amorphous indium-zinc oxide (1:1 In:Zn), O atom (bonded to 4 In at 2.09 to 2.45 Å), defect-free, quenched sample 3
functional: r2SCAN with semicore states
remark: such values missed their lab check; a learned potential made the glass
¹⁷O NMR quadrupolar coupling parameter C_Q: -2.15 MHz

bare (110) face of NiAl, N atom (bonded to 2 C and Hf, and to Al of the surface) of intact adsorbed HfCp(NMe2)3, coverage 1.08 per nm²
functional: r2SCAN on r2SCAN+rVV10 geometries
ground-state Bader charge of N: -1.41 e

diamond-cubic germanium, Sb–vacancy pair, net spin 1 μB at charge -2 and 0 μB at charge -3
functional: HSE06
remark: less sure for a partly filled level; depends on the cell's size
total mass-weighted distortion ΔQ (-2/-3): 1.49 amu^½ Å
maximum atomic displacement between charge states -2 and -3: 0.06 angstrom

gas-phase reaction CH3CH(CH3)NCHCHNC(CH2)CH3 → CH3CHNCHCHNC(CH2)CH3 + CH3
functional: r2SCAN-D4//PBE0-D3(BJ)
reaction enthalpy Δ<sub>r</sub>H at T = 298 K: 245.0 kJ/mol

gaseous Zr(OH)2
functional: ωB97M(2)//PBE0-D3(BJ)
remark: a ground state's spin is unsure
relative energy of the triplet state (singlet = 0): -4.1 kJ/mol

bilayer of WSSe (S-W-Se from the bottom) on MoSSe (S-Mo-Se from the bottom) in AbA BaB stacking, sites lettered from the bottom, anions in capitals, strained to a common lattice
functional: LDA
remark: not checked against measurements
vdW gap d<sub>vdW</sub> (atomic plane to atomic plane): 3.002 angstrom
potential step (top vacuum minus bottom vacuum): 1355.3 mV
in-plane rigid-layer mode frequency: 20.4 1/cm
interlayer breathing frequency ω<sub>LB</sub> in the rigid-layer model: 32.6 1/cm

bare Si(100), with buckled dimers (p(2×2)), O atom (bonded to H and C) of intact adsorbed EtCOOH, coverage 0.85 per nm²
functional: PBEsol ΔSCF on r2SCAN+rVV10 geometries
binding energy E<sub>b</sub> of the oxygen 1s level with respect to the vacuum level of the surface without adsorbates (calibrated to one measured line): 537.21 eV

4H-silicon carbide, substitutional Gd impurity at the C site, on the 2a site with 4 Si neighbours at a mean 1.89 Å
functional: G0W0 from r2SCAN + r2SCAN relaxation energies
remark: a charge may not be stable; an unsure finite-size correction; the host's gap may be too narrow; not converged with the cell's size; not checked against measurements; 4f levels left out
trap level E<sub>t</sub> − E<sub>v</sub> (+4/+5): -0.05 eV